Computed values

ordered In$_{0.75}$Al$_{0.25}$P in P$\bar{4}$3m, cubic
functional: r²SCAN+D3(BJ)-ATM
reciprocal of the direction-averaged inverse hole effective mass: 0.265 m₀